crystal & system & functional & remark & result \\
\hline
amorphous Ga-Zn oxide (Ga:Zn = 1:2) & Zn atom (bonded to 4 O; 3.78 Å from the defect) at an O vacancy (charge 0; the missing O was bonded to 2 Ga and 2 Zn; nearest metals Ga at 1.5 Å, Zn at 1.5 Å, Ga at 1.9 Å, Zn at 2.9 Å and Ga at 3.5 Å) & HSE06 on r2SCAN geometries & such values missed their lab check; a learned potential made the glass & quadrupole coupling C_Q of ⁶⁷Zn 32.4 MHz \\
amorphous Ga-Zn oxide (Ga:Zn = 1:5) & Zn atom (bonded to 4 O; 2.07 Å from the defect) at an O vacancy (charge +2; the missing O was bonded to 1 Ga and 3 Zn; nearest metals Zn at 1.8 Å, Zn at 2.1 Å, Zn at 2.3 Å, Ga at 2.5 Å and Zn at 3.2 Å) & HSE06 on r2SCAN geometries & such values missed their lab check; a learned potential made the glass & quadrupole coupling C_Q of ⁶⁷Zn 35.2 MHz \\
In-Zn-O in the amorphous phase (In:Zn at. ratio 1:2) & Zn atom (bonded to 4 O; 2.41 Å from the defect) at interstitial H (charge +1; as a hydroxyl; nearest metals Zn at 2.3 Å, Zn at 2.4 Å, In at 2.5 Å, Zn at 2.5 Å and Zn at 2.6 Å) & r²SCAN & such values missed their lab check; a learned potential made the glass & quadrupole coupling C_Q of ⁶⁷Zn 16.2 MHz; field-gradient asymmetry η 0.36 \\
In-Zn-O in the amorphous phase (In:Zn at. ratio 1:5) & Zn atom (bonded to 3 O; to 4 O without the defect; 2.22 Å from the defect) at an O vacancy (charge +2; the missing O was bonded to 4 Zn; nearest metals Zn at 1.9 Å, Zn at 2.2 Å, Zn at 2.5 Å, Zn at 2.5 Å and Zn at 3.3 Å) & HSE06 on r2SCAN geometries & such values missed their lab check; a learned potential made the glass & quadrupole coupling C_Q of ⁶⁷Zn 55.2 MHz \\